Within HSE06 with spin–orbit coupling, the junction between Hg$_{0.375}$Cd$_{0.4375}$Mg$_{0.1875}$S$_{0.5625}$Se$_{0.25}$Te$_{0.1875}$ and Hg$_x$Cd$_{1-x}$Se (x = 0.1875), (001) orientation, at the in-plane lattice constant of InP is found to have an electron barrier from the first layer into the second layer of -0.135 eV, a hole barrier from the first layer into the second layer of 0.0359 eV, a calculated band gap of the first layer of 1.06 eV and a calculated band gap of the second layer of 0.959 eV.
the junction between LaInO$_3$ and SrHfO$_3$, (001) orientation, at the in-plane lattice constant of BaSn$_{0.5}$Ti$_{0.5}$O$_3$ was studied in a dielectric-dependent hybrid with spin–orbit coupling (remark: this method failed a lab check: barrier for electrons), where its electron barrier from the first layer into the second layer equals 0.879 eV.
the junction between AlAs$_{1-x}$Sb$_x$ (x = 0.6875) and GaAs$_{1-x}$Sb$_x$ (x = 0.6875), (110) orientation, at the in-plane lattice constant of GaAs$_{0.3125}$Sb$_{0.6875}$ was studied in HSE06 with spin–orbit coupling, where its electron barrier from the first layer into the second layer equals -0.389 eV, its hole barrier from the first layer into the second layer equals -0.427 eV, its calculated band gap of the first layer equals 1.41 eV and its calculated band gap of the second layer equals 0.598 eV.
the junction between GaAs$_{1-x}$P$_x$ (x = 0.125) and Al$_x$Ga$_{1-x}$As (x = 0.5625), (001) orientation, at the in-plane lattice constant of GaAs was studied in HSE06 with spin–orbit coupling, where its electron barrier from the first layer into the second layer equals 0.261 eV, its hole barrier from the first layer into the second layer equals 0.294 eV, its calculated band gap of the first layer equals 1.40 eV and its calculated band gap of the second layer equals 1.96 eV.
Within a dielectric-dependent hybrid with spin–orbit coupling, the junction between β-(In$_x$Ga$_{1-x}$)$_2$O$_3$ (x = 0.125) and β-Ga$_2$O$_3$, (001) orientation, at the in-plane lattice constant of β-AlIn$_{0.25}$Ga$_{0.75}$O$_3$ is found to have an electron barrier from the first layer into the second layer of 0.189 eV, a calculated band gap of the first layer of 4.90 eV and a calculated band gap of the second layer of 5.10 eV.
Within HSE06 with spin–orbit coupling, the junction between In$_x$Ga$_{1-x}$As (x = 0.25) and AlAs, (110) orientation, at the in-plane lattice constant of GaAs is found to have an electron barrier from the first layer into the second layer of 0.288 eV, a hole barrier from the first layer into the second layer of 0.705 eV, a calculated band gap of the first layer of 0.976 eV and a calculated band gap of the second layer of 1.97 eV.
CdSe/CdTe on CdSe0.5Te0.5(110) was studied in HSE06 with spin–orbit coupling, where its electron barrier from the first layer into the second layer equals 0.870 eV, its hole barrier from the first layer into the second layer equals -0.772 eV, its calculated band gap of the first layer equals 1.13 eV and its calculated band gap of the second layer equals 1.22 eV.
In0.375Al0.4375Ga0.1875As/In0.625Al0.375P0.6875Sb0.3125 on InP(001) was studied in HSE06 with spin–orbit coupling, where its electron barrier from the first layer into the second layer equals 0.271 eV, its hole barrier from the first layer into the second layer equals -0.232 eV, its calculated band gap of the first layer equals 1.28 eV and its calculated band gap of the second layer equals 1.32 eV.
Within HSE06 with spin–orbit coupling, the junction between Zn$_{0.6875}$Mg$_{0.3125}$Se$_{0.5625}$Te$_{0.4375}$ and ZnSe$_{1-x}$Te$_x$ (x = 0.9375), (001) orientation, at the in-plane lattice constant of ZnSe$_{0.375}$Te$_{0.625}$ is found to have an electron barrier from the first layer into the second layer of 0.484 eV, a hole barrier from the first layer into the second layer of -0.623 eV, a calculated band gap of the first layer of 2.09 eV and a calculated band gap of the second layer of 1.95 eV.
Within HSE06 with spin–orbit coupling, the junction between In$_x$Ga$_{1-x}$Sb (x = 0.5) and In$_{0.0625}$Al$_{0.4375}$Ga$_{0.5}$As$_{0.25}$Sb$_{0.75}$, (001) orientation, at the in-plane lattice constant of In$_{0.25}$Al$_{0.75}$Sb is found to have an electron barrier from the first layer into the second layer of 0.184 eV, a hole barrier from the first layer into the second layer of 0.187 eV, a calculated band gap of the first layer of 0.271 eV and a calculated band gap of the second layer of 0.642 eV.
the junction between Ge and Si$_{1-x}$Ge$_x$ (x = 0.03125), (110) orientation, at the in-plane lattice constant of Ge was studied in HSE06 with spin–orbit coupling, where its electron barrier from the first layer into the second layer equals -0.439 eV, its hole barrier from the first layer into the second layer equals 0.531 eV, its calculated band gap of the first layer equals 0.716 eV and its calculated band gap of the second layer equals 0.809 eV.
Within a dielectric-dependent hybrid with spin–orbit coupling, the junction between PbZr$_x$Sn$_{1-x}$O$_3$ (x = 0.5) and YLuO$_3$, (001) orientation, at the in-plane lattice constant of KTaO$_3$ (remark: this method failed a lab check: barrier for electrons) is found to have an electron barrier from the first layer into the second layer of 3.29 eV.
Within HSE06 with spin–orbit coupling, Al0.375Ga0.625Sb/InAs0.9375Sb0.0625 on In0.3125Ga0.6875Sb(001) (remark: a layer has next to no gap) is found to have an electron barrier from the first layer into the second layer of -1.08 eV, a hole barrier from the first layer into the second layer of 0.290 eV, a calculated band gap of the first layer of 0.806 eV and a calculated band gap of the second layer of 0.0169 eV.
the junction between InP and In$_x$Al$_{1-x}$As (x = 0.25), (110) orientation, at the in-plane lattice constant of InP was studied in HSE06 with spin–orbit coupling, where its electron barrier from the first layer into the second layer equals 0.471 eV, its hole barrier from the first layer into the second layer equals -0.143 eV, its calculated band gap of the first layer equals 1.38 eV and its calculated band gap of the second layer equals 1.71 eV.
the junction between AlAs and In$_{0.125}$Al$_{0.875}$As$_{0.9375}$P$_{0.0625}$, (110) orientation, at the in-plane lattice constant of In$_{0.9375}$Ga$_{0.0625}$P was studied in HSE06 with spin–orbit coupling, where its electron barrier from the first layer into the second layer equals 0.0282 eV, its hole barrier from the first layer into the second layer equals -0.0404 eV, its calculated band gap of the first layer equals 1.83 eV and its calculated band gap of the second layer equals 1.82 eV.
Within HSE06 with spin–orbit coupling, the junction between In$_{0.25}$Al$_{0.1875}$Ga$_{0.5625}$As and In$_{0.0625}$Ga$_{0.9375}$As$_{0.75}$P$_{0.25}$, (001) orientation, at the in-plane lattice constant of GaAs is found to have an electron barrier from the first layer into the second layer of 0.0816 eV, a hole barrier from the first layer into the second layer of 0.0837 eV, a calculated band gap of the first layer of 1.26 eV and a calculated band gap of the second layer of 1.43 eV.